{"compound": "homogeneous gas reaction in which MoI4 oxidatively adds HI to afford MoHI5", "method": "PW6B95-D3(BJ) on a saddle from the learned potential OrbMol-v2", "remark": "not checked against measurements; DFT didn't confirm this saddle", "electronic energy of the singlet transition state relative to the separated reactants [kJ/mol]": 78.9}
{"compound": "gas-phase ligand exchange Ti(N(CH3)2)2Cl2 + AlH3 → TiH(N(CH3)2)2Cl + AlH2Cl", "method": "PW6B95-D3(BJ) on a saddle from the learned potential OrbMol-v2", "remark": "not checked against measurements; DFT didn't confirm this saddle", "electronic energy of the transition state for step 1 of 2 on the singlet pathway relative to the separated reactants [kJ/mol]": -80.3}
{"compound": "gas-phase abstraction TaH3Cp2 + O → TaH2Cp2 + OH", "method": "ωB97M-V on a saddle from the learned potential OrbMol-v2", "remark": "not checked against measurements; DFT didn't confirm this saddle; strong spin-orbit coupling is left out", "triplet transition-state electronic energy versus separated reactants [kJ/mol]": -54.9}
{"compound": "homogeneous gas reaction in which MoI4 oxidatively adds N2H4 to afford Mo(NH2)2I4", "method": "ωB97M-V on a saddle from the learned potential OrbMol-v2", "remark": "not checked against measurements; DFT didn't confirm this saddle", "electronic energy of the transition state for step 2 of 2 on the singlet pathway relative to the separated reactants [kJ/mol]": 89.8}
{"compound": "the gas-phase protolysis PtHF5 + H2 → PtH2F4 + HF", "method": "ωB97M-V on a saddle from the learned potential OrbMol-v2", "remark": "not checked against measurements; DFT didn't confirm this saddle; a species has a lower, rearranged form; strong spin-orbit coupling is left out", "transition-state electronic energy relative to the separated reactants, triplet path, step 1 of 2 [kJ/mol]": 4.1}
{"compound": "gas-phase exchange Pt(CH3)2(cod) + AlH(CH3)2 = PtH(CH3)(cod) + Al(CH3)3", "system": "cod: 1,5-cyclooctadiene", "method": "PW6B95-D3(BJ) on a saddle from the learned potential OrbMol-v2", "remark": "not checked against measurements; DFT didn't confirm this saddle", "electronic energy of the transition state for step 2 of 2 on the singlet pathway relative to the separated reactants [kJ/mol]": -80.4}
{"compound": "gas-phase ligand exchange between CrO2Cl2 and AlH(CH3)2 to form CrH(O)2Cl and Al(CH3)2Cl", "method": "ωB97M-V on a saddle from the learned potential OrbMol-v2", "remark": "not checked against measurements; DFT didn't confirm this saddle", "electronic energy of the transition state for step 2 of 2 on the singlet pathway relative to the separated reactants [kJ/mol]": -104.8}
{"compound": "gas-phase ligand exchange VOCl3 + Al(N(CH3)2)3 → VO(N(CH3)2)Cl2 + Al(N(CH3)2)2Cl", "method": "r2SCAN-D4 on a saddle from the learned potential OrbMol-v2", "remark": "not checked against measurements; DFT didn't confirm this saddle", "electronic energy of the transition state for step 2 of 2 on the singlet pathway relative to the separated reactants [kJ/mol]": -123.0}
{"compound": "gas-phase ligand exchange Nb((CH3)3CN)(N(CH3)2)3 + SiH(CH3)3 → NbH((CH3)3CN)(N(CH3)2)2 + Si(CH3)3(N(CH3)2)", "method": "PBE0-D3(BJ) on a saddle from the learned potential OrbMol-v2", "remark": "not checked against measurements; DFT didn't confirm this saddle", "electronic energy of the singlet transition state relative to the separated reactants [kJ/mol]": 31.3}
{"compound": "homogeneous gas reaction in which CoCl2 oxidatively adds SiH2Cl2 to afford CoH(SiHCl2)Cl2", "method": "ωB97M-V on a saddle from the learned potential OrbMol-v2", "remark": "not checked against measurements; DFT didn't confirm this saddle", "transition-state electronic energy relative to the separated reactants (quartet path) [kJ/mol]": 266.3}
{"compound": "the gas-phase protolysis SiHCl3 + CH3C(O)OH → SiHCl2OC(CH3)(O) + HCl", "method": "PW6B95-D3(BJ) on a saddle from the learned potential OrbMol-v2", "remark": "not checked against measurements; DFT didn't confirm this saddle", "electronic energy of the singlet transition state relative to the separated reactants [kJ/mol]": 41.4}
{"compound": "gas-phase conversion of Cu(acac) to CuH(SiH3)(acac) by oxidative addition of SiH4", "system": "acac: acetylacetonate", "method": "r2SCAN-D4 on a saddle from the learned potential OrbMol-v2", "remark": "not checked against measurements; DFT didn't confirm this saddle", "transition-state electronic energy relative to the separated reactants, triplet path, step 1 of 2 [kJ/mol]": 165.2, "transition-state electronic energy relative to the separated reactants, triplet path, step 2 of 2 [kJ/mol]": 192.0}
{"compound": "gas-phase abstraction Si(CH3)3(N(CH3)2) + F → Si(CH3)3(N(CH2)(CH3)) + HF", "method": "PBE0-D3(BJ) on a saddle from the learned potential OrbMol-v2", "remark": "not checked against measurements; DFT didn't confirm this saddle", "doublet transition-state energy without ZPE, relative to the free reactants [kJ/mol]": -16.1}
{"compound": "gas-phase oxidative addition WCp2 + HF → WHCp2F", "method": "PW6B95-D3(BJ) on a saddle from the learned potential OrbMol-v2", "remark": "not checked against measurements; DFT didn't confirm this saddle; strong spin-orbit coupling is left out", "electronic energy of the singlet transition state relative to the separated reactants [kJ/mol]": 22.0}
{"compound": "gas-phase reaction MoO2(acac)2 + C6H5OH → MoO2(OC6H5)(acac) + Hacac", "system": "second reactant: a molecular model of a phenolic hydroxyl; surface modeled: an oxidised carbon mask, or a resist; Hacac: acetylacetone (enol), acac: acetylacetonate", "method": "PW6B95-D3(BJ) on a saddle from the learned potential OrbMol-v2", "remark": "not checked against measurements; DFT didn't confirm this saddle", "electronic energy of the singlet transition state relative to the separated reactants [kJ/mol]": -8.4}
{"compound": "the gas-phase oxygen transfer Cu(acac) + N2O → CuO(acac) + N2", "system": "acac: acetylacetonate", "method": "ωB97M-V on a saddle from the learned potential OrbMol-v2", "remark": "not checked against measurements; DFT didn't confirm this saddle; a far lower saddle may exist", "electronic energy of the singlet transition state relative to the separated reactants [kJ/mol]": 124.0}